## cubic Mo-Pt-Ga compound Mo6PtGa [Pm-3], neutral Pt-site vacancy (V_Pt), 32-atom supercell, referenced to the pure elements
r2SCAN-L results
remark: doubtful: it includes the strain energy of another functional's geometry
formation energy: 3.7 eV

## rhombohedral Sr-Mg-Pd-Zn compound SrMgPdZn [R3m], neutral antisite Pd on the Mg sublattice (Pd_Mg), 32-atom supercell, referenced to the pure elements
BEEF-vdW results
remark: doubtful: it includes the strain energy of another functional's geometry
formation energy: -0.6 eV